DFT results

CsCl-type AlRu; PBE+SOC; density of states within about 0.4 eV of the Fermi energy 0.732 states/eV per atom
PbPd₂As₂ in P4/nmm, tetragonal; DFT (PBE); density of states within about 0.4 eV of the Fermi energy 0.461 states/eV per atom
HfNbCN in P-6m2, hexagonal, neutral V_N defect, 32 atoms per supercell; DFT (PBE); density of states within about 0.4 eV of the Fermi energy 0.258 states/eV per atom
Ta₅NbN₆ in P-6, hexagonal, neutral V_N defect, 36 atoms per supercell; DFT (PBEsol); density of states within about 0.4 eV of the Fermi energy 0.194 states/eV per atom
LiCaCu₄ in Cmmm, orthorhombic, Zr_Ca defect, biaxial ε_∥ = +0.5% in (100) ∥ {11-20}_hex of the parent lattice, 25% Zr-doped; DFT (LDA); density of states within about 0.4 eV of the Fermi energy 0.486 states/eV per atom
TiTaO₄ in I4₁md, tetragonal, Co_Ti defect, sublattice concentration 1/6; DFT (PBE); density of states within about 0.4 eV of the Fermi energy 0.411 states/eV per atom; spin polarization near the Fermi level 23.02 %; total magnetization of the cell 4.702 μB; largest local spin magnetic moment μ_spin 1.883 μB
NbW₃Se₈ in Pm, monoclinic; DFT (r2SCAN); density of states within about 0.4 eV of the Fermi energy 0.340 states/eV per atom
A15 Ta₃Ge; r²SCAN+SOC; density of states within about 0.4 eV of the Fermi energy 0.823 states/eV per atom
Au₃Mg₂ in P-3m1, trigonal, Pb_Mg defect, 25% Pb doping; DFT (LDA); density of states within about 0.4 eV of the Fermi energy 0.332 states/eV per atom
C15 ZrMo2 in Fd-3m, Sc substituting for Zr, 1 in 8; DFT (r2SCAN); density of states within about 0.4 eV of the Fermi energy 0.619 states/eV per atom
IrCoCu2Al4 in Cmm2, neutral Co vacancy, 32-atom cell; DFT (LDA); density of states within about 0.4 eV of the Fermi energy 0.189 states/eV per atom
NiAs-type NiBi (11-20) surface, thickness t = 8.2 Å; DFT (PBEsol); density of states within about 0.4 eV of the Fermi energy 0.674 states/eV per atom
rutile-type RhO₂, F_O defect, 25% F doping; DFT (PBEsol) (remark: doubtful: the average over energy may be far from the value at the Fermi level itself, and can even change the other way); density of states within about 0.4 eV of the Fermi energy 0.566 states/eV per atom
MnNi3Al4 in P4/mmm; DFT (PBE); density of states within about 0.4 eV of the Fermi energy 0.470 states/eV per atom; spin polarization near the Fermi level -12.13 %; largest local spin magnetic moment μ_spin 2.056 μB
TiHfCN in R3m, rhombohedral, neutral V_N defect, 28 atoms per supercell; DFT (PBE); density of states within about 0.4 eV of the Fermi energy 0.283 states/eV per atom
CoNi₂Si₆ in Immm, orthorhombic; PW91; density of states within about 0.4 eV of the Fermi energy 0.190 states/eV per atom
Rh2Bi in Fm-3m, Pb substituting for Bi, 1 in 8; DFT (r2SCAN); density of states within about 0.4 eV of the Fermi energy 0.530 states/eV per atom
SrAuSi₃ in I4mm, tetragonal, In_Au defect, sublattice concentration 1/5; DFT (r2SCAN); density of states within about 0.4 eV of the Fermi energy 0.228 states/eV per atom
GeSi₄C in P3m1, trigonal, neutral V_Ge defect, 24 atoms per supercell; DFT (PBEsol); density of states within about 0.4 eV of the Fermi energy 0.218 states/eV per atom
NiAl in R-3m, rhombohedral, neutral Ni_Al defect, biaxially strained by +1.6% in the (0001) plane ({111} in cubic notation), cell of 32 atoms; rev-vdW-DF2; density of states within about 0.4 eV of the Fermi energy 0.565 states/eV per atom
RuCuAl₄ in I422, tetragonal; WC; density of states within about 0.4 eV of the Fermi energy 0.492 states/eV per atom
Ir2P in Fm-3m, Sb substituting for P, 1 in 8; RPBE; density of states within about 0.4 eV of the Fermi energy 0.349 states/eV per atom
Si₃CGe₂ in Cm, monoclinic; DFT (PBE); density of states within about 0.4 eV of the Fermi energy 0.094 states/eV per atom
MoNiSi₄ in C2/m, monoclinic; DFT (PBE); density of states within about 0.4 eV of the Fermi energy 0.326 states/eV per atom
Ta₃NbS₇Se in P3m1, trigonal; optB86b-vdW (remark: doubtful); density of states within about 0.4 eV of the Fermi energy 0.655 states/eV per atom
Au₂In₃Sn in R-3m, rhombohedral, Cd_Au defect (next to 5 In and 3 Sn), 25% Cd doping; DFT (PBEsol); density of states within about 0.4 eV of the Fermi energy 0.359 states/eV per atom
Cu₂Sb in P4/nmm, tetragonal, neutral V_Cu defect (12-fold site), 24 atoms per supercell; AM05; density of states within about 0.4 eV of the Fermi energy 0.332 states/eV per atom
InBAl2Sb4 in Pmm2; DFT (PBEsol); density of states within about 0.4 eV of the Fermi energy 0.061 states/eV per atom
Ti₆BSi₂ in P-62m, hexagonal, neutral B_Si defect, 27 atoms per supercell; DFT (PBE); density of states within about 0.4 eV of the Fermi energy 0.798 states/eV per atom
Si₈C₇Ge in Pm, monoclinic, As_C defect (site 5 of 7), 14.3% As doping; DFT (PBEsol); density of states within about 0.4 eV of the Fermi energy 0.106 states/eV per atom
WNbS₂Se₂ in P-6m2, hexagonal; vdW-DF-C09 (remark: doubtful); density of states within about 0.4 eV of the Fermi energy 0.400 states/eV per atom
Ti₅Si₃C in P6₃/mcm, hexagonal, vanadium substitutional on Ti (8-fold site), sublattice concentration 1/20; DFT (PBEsol); density of states within about 0.4 eV of the Fermi energy 0.531 states/eV per atom